Calculated properties

compound, space group, case, functional, result
CsC2O2, "C2/m, No. 12", uniaxial [010] strain of +1.2%, r2SCAN meta-GGA, "energy difference ΔE with respect to the unstrained lattice 0.225 meV atom⁻¹; σ (uniaxial, tension positive) 0.322 GPa"
HZnOF, Pnma, +3% shear strain between [100] and [010], DFT (PBEsol), energy difference ΔE with respect to the unstrained lattice 0.797 meV atom⁻¹; shear stress 0.906 GPa
SnSi5, Imm2, -4.5% uniaxial strain along [001], PET-OMAD-S (machine-learned potential), "energy difference ΔE with respect to the unstrained lattice 10.02 meV atom⁻¹; σ (uniaxial, tension positive) -2.982 GPa"
Sc2SSe2, Immm, +1.5% biaxial strain in the (001) plane, DFT (PBEsol), energy difference ΔE with respect to the unstrained lattice 4.590 meV atom⁻¹; mean biaxial stress (tension positive) 2.281 GPa